Calculated properties

## rubidium graphite (Fddd)
r2SCAN meta-GGA results
G-modulus: 73 GPa
modulus of elasticity in tension: 178 GPa

## Sr$_{2}$FePdO$_{6}$ (R$\bar{3}$)
r2SCAN meta-GGA results
G-modulus: 40 GPa
modulus of elasticity in tension: 110 GPa